Compound  Symmetry  Method  Hill-averaged shear modulus G_H [GPa]  Hill-averaged Young's modulus [GPa]  Hill-averaged Poisson ratio  Polycrystalline longitudinal sound velocity [km s⁻¹]  Transverse elastic wave velocity in the polycrystal [km s⁻¹]  Debye temperature (elastic) [K]
Nb4Cr4CN3  Amm2  SevenNet-0 (machine-learned potential)  64.41  179.3  0.392  6.842  2.889  432.6